PBEsol run on V2GaC (P63/mmc), (11-20) surface, 5.8 Å film finished: work function φ = 3.91 eV
r2SCAN run on (1 0 0) Y3GeTe2 surface (Immm), 8.4 Å thick layer finished: work function φ = 3.34 eV
PBEsol run on (1 0 0) CaRhPtGa2 surface (P4/nmm), 8.5 Å thick layer finished: work function φ = 4.12 eV
r²SCAN+SOC run on (0 0 1) Sr5Ga2 surface (C2/c), 12.1 Å thick layer finished: work function φ = 2.77 eV
vdW-DF-C09 run on ScGeSe3 (Cmc21), nanosheet, 2-layer-thick film finished: work function φ = 5.84 eV
HSE06 run on (0 1 0) Y2CuAl3 surface (Cm), 8.9 Å thick layer finished: work function φ = 3.87 eV
PBEsol run on Pt3Au2, (0001) film, about 12 Å thick ({111} on the underlying cubic axes), with Pd for the outermost Pt (remark: doubtful) finished: work function φ = 5.43 eV
r²SCAN+SOC run on (1 1 0) ScAuAg surface (I4mm), 9.9 Å thick layer finished: work function φ = 4.12 eV